Compound	Symmetry	Case	Method	Remark	Isotropic hyperfine constant a(²⁹Si) [MHz]	²⁹Si anisotropic hyperfine parameter b (with A∥ = a + 2b) [MHz]
diamond cubic Si	-	pair made of a substitutional Ga dopant and a substitutional Au dopant, charge +1, spin 1/2, about Cs symmetry, nucleus: Si with 3 Si at 2.34 to 2.37 Å and 1 Ga at 2.39 Å, 6.12 Å from the atom with the most spin	PBEsol on HSE06 geometries	the isotropic part lacks core polarization	-12.6	-4.80
4H-SiC	P63mc	Ga on Si's site next to Ga on Si's site, 4H polytype, charge -1, spin 1/2, on the hexagonal site of Si and the hexagonal site of Si, about Cs symmetry, nucleus: Si with 4 C at 1.82 to 1.90 Å, 1.82 Å from the atom with the most spin	hybrid DFT (HSE06)	the isotropic part lacks core polarization	22.4	-0.15